Calculated properties

Sc₃Ru₂GaGe₂ in Cmcm
functional: r2SCAN meta-GGA
net magnetization: 0.0 Bohr magnetons per atom